DFT results

| Formula | Symmetry | System | Theory | Remark | Carbon-13 contact hyperfine coupling [MHz] | Dipolar part of the ¹³C hyperfine interaction, (A∥ − A_iso)/2 [MHz] |
|---|---|---|---|---|---|---|
| 4H-SiC | P63mc | Cl on C's site next to P on Si's site, 4H polytype, charge +1, spin 1/2, on the hexagonal site of C and the hexagonal site of Si, about Cs symmetry, nucleus: C with 4 Si at 1.83 to 1.90 Å, 1.83 Å from the atom with the most spin | r²SCAN on HSE06 geometries | in a test radical the isotropic part was over 25% off the all-electron value | 30.4 | 1.53 |
| C | Fd-3m | N on C's site next to S on C's site, charge +2, spin 1/2, about C3v symmetry, nucleus: C with 4 C at 1.53 to 1.55 Å, 3.17 Å from the atom with the most spin, mean of 6 alike | r²SCAN on HSE06 geometries | in a test radical the isotropic part was over 25% off the all-electron value | 7.77 | 0.87 |